DFT results

* Ba3Pd4Zn7 (C2/m): r²SCAN plasma energy 3.31 eV, √⟨v_F²⟩ 4.78 ×10⁵ m/s, ρ_0 × λ 23.1 ×10⁻¹⁶ Ω m², minimum plasma energy ħω_p 2.39 eV, Drude plasma energy (maximum over directions) 4.04 eV, figure of merit ρλ along the optimal transport axis 16.2 ×10⁻¹⁶ Ω m²